Task: estimate the rev-vdW-DF2//r2SCAN+rVV10 result for the ligand transfer F* + HI → I* + HF, which hands I to a top Si atom (originally bonded to 3 O and 1 F) on amorphous SiO₂ with 4.1 F/nm² (simulation cell with a 1.45 nm² cross-section parallel to the surface) (remark: not checked against measurements; one patch of a glass that a learned potential made; the surface is metastable, as it has a lower form).
Answer: ΔE_ads before reaction (negative if bound) -0.21 eV, ΔE (separated reactants → separated products) 0.74 eV, ΔE_rxn (separated reactants → adsorbed products, before desorption) 0.59 eV and product desorption energy 0.15 eV